Relaxed structures from a DFT study of Co on Zn's site in Zn2SnO4 (P4122)

They can include metastable forms and reference structures, such as a clean host or a free molecule. Learned potentials proposed many of the starting structures, and made any amorphous part.

A periodic cell (CoO64Sn16Zn31, charge +2, net moment 3 μB), relaxed in DD-RSH-CAM:
112
Lattice="6.133 6.133 -8.6148 6.133 -6.133 -8.6148 -6.133 6.133 -8.6148" pbc="T T T"
Zn 4.701 6.116 -23.684
O 6.011 4.553 -23.622
O 4.519 3.19 -21.631
O 4.552 6.05 -21.599
Zn 6.128 4.739 -21.523
O 7.724 3.204 -21.431
Zn 4.586 7.673 -20.444
O 2.941 4.523 -19.48
Sn 7.573 3.067 -19.382
O 6.229 4.561 -19.441
O 2.855 1.535 -19.257
O 6.21 1.578 -19.319
O 9.053 1.59 -19.275
O 2.929 7.746 -19.275
Zn 4.611 4.627 -18.314
O 7.719 0.075 -17.275
O 1.528 2.865 -17.321
O 7.736 2.932 -17.33
O 1.586 6.218 -17.287
O 1.592 9.058 -17.325
O 4.515 0.097 -17.191
O 10.751 0.168 -17.227
Zn 6.146 1.376 -17.224
Sn 3.131 1.525 -17.24
Sn 9.169 1.451 -17.235
O 4.562 6.232 -17.18
Sn 3.075 7.579 -17.229
O 4.544 2.971 -17.133
O 1.488 0.104 -17.049
Zn 1.553 4.623 -16.124
Zn 1.535 10.489 -15.986
O -0.045 1.577 -15.309
O 3.199 1.601 -15.207
O 9.364 1.582 -15.192
O 3.195 7.73 -15.178
Zn 4.734 -0.003 -15.069
O 6.042 1.577 -15.139
Sn -1.463 3.077 -15.077
Sn 4.699 3.08 -15.072
Zn -1.392 6.137 -15.086
Zn 4.74 6.139 -15.08
O -0.088 7.721 -15.125
Sn -1.471 9.187 -15.069
O 3.201 -1.606 -14.952
O 9.331 -1.587 -14.973
O -0.094 4.537 -15.035
O 3.206 4.536 -14.969
O 6.047 4.561 -15.034
Zn 1.587 1.548 -13.988
Zn 7.676 1.544 -13.989
Zn 1.547 7.67 -13.989
O 4.549 -2.94 -13.013
O 4.552 -0.088 -12.973
O -1.584 3.179 -13.044
O 4.553 3.206 -13.028
Zn 6.131 4.714 -12.953
O -1.582 6.03 -12.981
O 4.568 6.041 -12.959
Sn 3.073 -1.453 -12.903
Sn 9.199 -1.45 -12.922
Zn 6.129 -1.39 -12.931
O 1.579 -0.089 -12.893
O 7.714 -0.096 -12.866
Zn 0.006 4.732 -12.921
Sn 3.072 4.683 -12.919
O 1.582 6.036 -12.873
O 7.719 -2.953 -12.801
O 1.596 3.196 -12.831
O 7.727 3.212 -12.816
Zn -1.528 7.664 -11.867
Zn 4.521 7.676 -11.863
Zn 4.586 1.55 -11.843
O 2.927 -1.597 -10.865
O 2.938 4.539 -10.873
O -3.225 4.592 -10.876
Sn 7.589 -3.031 -10.771
O 6.224 -1.58 -10.811
Zn 1.399 0.01 -10.771
Zn 7.523 0.027 -10.775
Sn 1.451 3.067 -10.773
Sn 7.588 3.085 -10.761
O 0.089 4.553 -10.826
O 6.269 4.619 -10.786
Zn 1.389 6.126 -10.778
O 0.092 1.581 -10.725
O 2.932 1.595 -10.674
O 6.225 1.607 -10.718
O 6.207 -4.564 -10.565
Zn 4.576 -1.505 -9.714
Zn -1.543 4.573 -9.7
Zn 4.594 4.578 -9.704
O 1.583 0.098 -8.673
O 1.593 2.93 -8.725
Co 6.055 -4.615 -8.64
O 4.558 0.096 -8.568
Zn 0.005 1.407 -8.621
Zn 6.133 1.396 -8.618
Sn 3.069 1.457 -8.629
O 4.598 -3.238 -8.54
O -1.604 2.943 -8.508
O 4.54 2.947 -8.509
Zn 1.541 -1.526 -7.553
Zn 1.534 4.562 -7.538
O 3.204 1.588 -6.577
O -0.093 1.58 -6.519
Sn -1.448 3.057 -6.458
O 3.207 -1.608 -6.378
O -0.1 4.555 -6.41
Zn 1.55 1.562 -5.436
Sn 3.075 -1.467 -4.33
O 1.581 -0.092 -4.328
Zn 1.403 0.044 -2.361

A periodic cell (CoO64Sn16Zn31, charge +1), relaxed in DD-RSH-CAM:
112
Lattice="6.133 6.133 -8.6148 6.133 -6.133 -8.6148 -6.133 6.133 -8.6148" pbc="T T T"
Zn 4.75 6.128 -23.692
O 4.527 3.198 -21.635
O 4.557 6.046 -21.593
Zn 6.13 4.728 -21.526
O 7.722 3.201 -21.423
Zn 4.586 7.675 -20.447
O 2.917 4.525 -19.479
Sn 7.587 3.069 -19.377
O 6.226 4.553 -19.423
O 2.895 1.592 -19.261
O 6.224 1.578 -19.308
O 9.07 1.591 -19.277
O 2.928 7.726 -19.277
Zn 4.585 4.597 -18.304
O 7.754 0.083 -17.275
O 1.436 2.847 -17.305
O 7.782 2.937 -17.331
O 1.575 6.22 -17.279
O 1.593 9.082 -17.339
O 4.51 0.083 -17.188
O 1.418 0.208 -17.246
O 10.846 0.208 -17.216
Sn 3.038 1.447 -17.22
Zn 6.132 1.369 -17.231
Sn 9.225 1.448 -17.242
O 4.549 6.229 -17.182
Sn 3.062 7.588 -17.227
O 4.481 2.937 -17.13
Zn 1.515 10.73 -16.152
Zn 1.533 4.605 -16.133
O -0.053 1.577 -15.288
O 3.194 1.59 -15.185
O 6.04 1.579 -15.154
O 9.369 1.592 -15.201
O 3.197 7.727 -15.181
Zn 4.724 -0.003 -15.075
Sn -1.441 3.067 -15.075
Sn 4.677 3.07 -15.085
Zn -1.4 6.14 -15.074
Zn 4.733 6.138 -15.079
O -0.093 7.713 -15.126
Sn -1.455 9.195 -15.073
O 3.184 -1.591 -14.978
O 9.342 -1.583 -14.977
O 3.191 4.535 -14.975
O -0.096 4.552 -15.02
O 6.038 4.554 -15.039
O -0.102 10.689 -15.021
Zn 1.562 1.543 -14.009
Zn 7.683 1.545 -14.014
Zn 1.548 7.682 -13.998
O 4.537 -2.937 -13.024
O 4.549 -0.092 -12.977
O -1.584 3.187 -13.039
O 4.542 3.2 -13.038
O -1.584 6.038 -12.965
O 4.561 6.044 -12.965
Sn 3.061 -1.452 -12.926
Sn 9.199 -1.453 -12.924
Zn 6.128 -1.392 -12.935
O 1.57 -0.09 -12.883
O 7.714 -0.094 -12.883
Zn 0.003 4.741 -12.913
Sn 3.071 4.681 -12.923
Zn 6.134 4.727 -12.936
O 1.582 6.041 -12.871
O 7.714 -2.946 -12.809
O 1.594 3.197 -12.823
O 7.736 3.198 -12.828
Zn 4.583 1.549 -11.849
Zn -1.552 7.678 -11.834
Zn 4.569 7.676 -11.838
O 2.939 -1.598 -10.874
O -3.211 4.55 -10.87
O 2.946 4.542 -10.87
Sn 7.572 -3.065 -10.773
O 6.226 -1.58 -10.827
Zn 1.398 0.005 -10.768
Zn 7.531 0.006 -10.773
Sn 1.458 3.066 -10.77
Sn 7.586 3.063 -10.776
O 0.098 4.556 -10.815
O 6.232 4.556 -10.826
Zn 1.406 6.13 -10.773
O 0.094 1.581 -10.72
O 2.934 1.594 -10.667
O 6.224 1.58 -10.721
O 6.184 -4.556 -10.559
Zn 4.597 -1.528 -9.714
Zn -1.546 4.568 -9.697
Zn 4.616 4.597 -9.696
O 1.581 0.096 -8.665
O 1.596 2.931 -8.722
Co 6.132 -4.619 -8.616
O 4.555 0.087 -8.568
Zn -0.001 1.4 -8.616
Zn 6.132 1.403 -8.616
Sn 3.069 1.455 -8.62
O 4.695 -3.286 -8.543
O -1.598 2.931 -8.51
O 4.538 2.949 -8.509
Zn 1.546 -1.536 -7.543
Zn 1.544 4.568 -7.536
O 3.203 1.592 -6.57
O -0.096 1.582 -6.512
Sn -1.46 3.067 -6.462
O 3.214 -1.608 -6.368
O -0.1 4.557 -6.418
Zn 1.544 1.542 -5.401
Sn 3.064 -1.453 -4.308
O 1.574 -0.087 -4.254
Zn 1.381 -0.006 -2.155

A periodic cell (CoO64Sn16Zn31, charge +1, net moment 4 μB), relaxed in DD-RSH-CAM with forces of up to 0.11 eV/Å left:
112
Lattice="6.133 6.133 -8.6148 6.133 -6.133 -8.6148 -6.133 6.133 -8.6148" pbc="T T T"
Zn 4.72 6.124 -23.688
O 4.533 3.201 -21.64
O 4.555 6.051 -21.601
Zn 6.13 4.733 -21.533
O 7.72 3.204 -21.429
Zn 4.584 7.677 -20.449
O 2.934 4.538 -19.485
Sn 7.579 3.071 -19.382
O 6.224 4.557 -19.432
O 2.903 1.587 -19.27
O 6.221 1.58 -19.321
O 9.06 1.592 -19.277
O 2.927 7.726 -19.278
Zn 4.594 4.598 -18.302
O 7.729 0.08 -17.278
O 1.52 2.885 -17.314
O 7.749 2.938 -17.333
O 1.579 6.224 -17.28
O 1.594 9.073 -17.336
O 4.535 0.079 -17.185
O 1.503 0.155 -17.238
O 10.76 0.155 -17.225
Sn 3.074 1.449 -17.226
Zn 6.132 1.375 -17.231
Sn 9.189 1.449 -17.237
O 4.551 6.229 -17.18
Sn 3.064 7.587 -17.228
O 4.515 2.938 -17.129
Zn 1.545 4.609 -16.137
Zn 1.533 10.708 -16.142
O -0.058 1.592 -15.27
O 3.204 1.592 -15.185
O 9.36 1.587 -15.192
O 3.202 7.726 -15.18
Zn 4.735 -0.004 -15.07
O 6.043 1.58 -15.141
Sn -1.468 3.083 -15.078
Sn 4.685 3.071 -15.08
Zn -1.398 6.141 -15.076
Zn 4.737 6.138 -15.078
O -0.092 7.715 -15.125
Sn -1.453 9.197 -15.078
O 3.195 -1.593 -14.973
O 9.337 -1.585 -14.978
O -0.098 4.546 -15.029
O 3.199 4.538 -14.973
O 6.04 4.557 -15.03
O -0.108 10.698 -15.03
Zn 1.576 1.546 -13.999
Zn 7.676 1.545 -14.001
Zn 1.549 7.683 -14
O 4.54 -2.936 -13.02
O 4.55 -0.092 -12.972
O -1.588 3.189 -13.04
O 4.543 3.204 -13.033
O -1.586 6.037 -12.971
O 4.558 6.044 -12.962
Sn 3.062 -1.452 -12.924
Sn 9.202 -1.452 -12.926
Zn 6.129 -1.393 -12.928
O 1.572 -0.088 -12.885
O 7.716 -0.096 -12.877
Zn 0.001 4.74 -12.919
Sn 3.069 4.681 -12.924
Zn 6.134 4.733 -12.929
O 1.581 6.041 -12.876
O 7.718 -2.944 -12.808
O 1.591 3.197 -12.827
O 7.73 3.201 -12.822
Zn 4.582 1.55 -11.847
Zn -1.546 7.678 -11.847
Zn 4.555 7.679 -11.848
O 2.932 -1.594 -10.875
O -3.206 4.548 -10.869
O 2.936 4.54 -10.875
Sn 7.598 -3.05 -10.77
O 6.229 -1.587 -10.818
Zn 1.394 0.005 -10.77
Zn 7.529 0.008 -10.771
Sn 1.452 3.064 -10.773
Sn 7.584 3.065 -10.77
O 0.094 4.552 -10.822
O 6.239 4.565 -10.817
Zn 1.395 6.129 -10.777
O 0.091 1.581 -10.723
O 2.929 1.593 -10.668
O 6.223 1.582 -10.722
O 6.189 -4.541 -10.578
Zn 4.585 -1.524 -9.71
Zn -1.541 4.568 -9.695
Zn 4.598 4.574 -9.706
O 1.58 0.096 -8.667
O 1.593 2.93 -8.724
Co 6.132 -4.679 -8.616
O 4.552 0.091 -8.567
Zn -0.001 1.4 -8.617
Zn 6.132 1.401 -8.616
Sn 3.066 1.454 -8.62
O 4.611 -3.248 -8.534
O -1.595 2.93 -8.508
O 4.537 2.94 -8.512
Zn 1.537 -1.534 -7.546
Zn 1.539 4.568 -7.538
O 3.203 1.593 -6.569
O -0.093 1.582 -6.51
Sn -1.455 3.065 -6.46
O 3.196 -1.595 -6.362
O -0.096 4.552 -6.41
Zn 1.547 1.544 -5.399
Sn 3.061 -1.452 -4.306
O 1.576 -0.081 -4.247
Zn 1.411 -0.009 -2.159
